Ca2PbCl6 (No. 162), biaxially strained by +1.5% in the (0001) plane; HSE06+BSE; lowest direct exciton binding energy: 1.028 eV; lowest dipole-allowed exciton energy: 4.023 eV; index of refraction n at a wavelength of 589 nm accounting for electron-hole attraction: 1.973
MoSi2C3 (No. 36); DFT-PBEsol; atomic volume: 11.1 A^3/atom
AgBC4N4 (No. 215); PET-OMAD-S (machine-learned potential); bulk modulus: 42 GPa
CsPdO6Br (P312), +2.25% biaxial strain in the (11-20) plane, other dimensions held; DFT-HSE06; calculated energy gap: 3.10 eV
Ti3NbFe (No. 12); MACE-MPA-0 (machine-learned potential); G_VRH: 33.59 GPa; E_VRH: 93.41 GPa; VRH Poisson's ratio: 0.390; polycrystalline longitudinal sound velocity: 5.483 km/s; speed of sound (shear waves, polycrystal): 2.325 km/s; θD from the mean sound velocity: 313.0 K
Zr3Pd2PtIn3 (P-62m), on the lattice of Ti3Pd2PtIn3; DFT-r2SCAN (remark: doubtful); density of states within about 0.2 eV of the Fermi energy: 0.620 states/eV per atom
BaSr2MgAs2O (No. 107); DFT-HSE06; me*: 0.16 m_e
BeNa2GeS4 (No. 82); DFT (LDA) (remark: doubtful: it includes the strain energy of another functional's geometry); formation energy per atom: -0.97 eV/atom